{"compound": "amorphous SiO2 with a surface OH density of 4.1 nm⁻²", "system": "Si atom (in C4H12NSi; bonded to 2 H and N, and to O of the surface) of the adsorbed product of the step O-H* + SiH2(NEt2)2 → O-SiH2(NEt2)* + HNEt2, coverage 0.69 per nm²", "method": "r2SCAN on r2SCAN+rVV10 geometries", "remark": "one small patch, and a learned potential made the glass; the surface is metastable, as it has a lower form; the product may have lower forms", "ground-state q_Bader(Si) [e]": 2.88, "Bader charge on Si in the core-hole state, including the charge of the hole [e]": 2.49, "adsorbate's uptake of Bader electrons in response to core ionisation (overstates the charge transfer)": 0.23}
{"compound": "(2×1)-reconstructed Si(100) surface with one Si–OH and one Si–H per dimer, all Si–OH on the same side of the row", "system": "surface Si atom (bonded to H and 2 Si, and to C of the adsorbate; 1.4 Å below the adsorbate-free surface's top heavy atom) beside reacted benzaldehyde (inserted into a surface Si-Si bond), coverage 0.85 per nm²", "method": "r2SCAN on r2SCAN+rVV10 geometries", "remark": "other products may be lower", "ground-state q_Bader(Si) [e]": 1.29, "Bader charge on Si in the core-hole state, including the charge of the hole [e]": -0.06}
{"compound": "4H-SiC", "system": "(O_{i}–O_{i}) defect complex, 4H polytype, charge -2", "method": "r2SCAN", "net Bader charge of one silicon atom located 1.3 Å from the centre of the defect [e]": 2.89, "net Bader charge of one carbon atom located 1.6 Å from the centre of the defect [e]": -1.53, "net Bader charge of one silicon atom located 2.1 Å from the centre of the defect [e]": 2.82, "2-atom average of the C net atomic charge (Bader) at 2.4 Å from the defect center [e]": -2.74, "2-atom average of the Si net atomic charge (Bader) at 2.7 Å from the defect center [e]": 2.78, "2-atom average of the Si net atomic charge (Bader) at 2.8 Å from the defect center [e]": 2.75}
{"compound": "β-Si3N4", "space_group": "P63/m, hexagonal", "system": "As_{Si}, charge +1, atom: Si with 4 N at 1.72 to 1.76 Å, 2.9 Å from the defect", "method": "r2SCAN", "Si Bader charge q (ground state) [e]": 3.09, "defect-induced change in the Bader charge on silicon [e]": 0.01}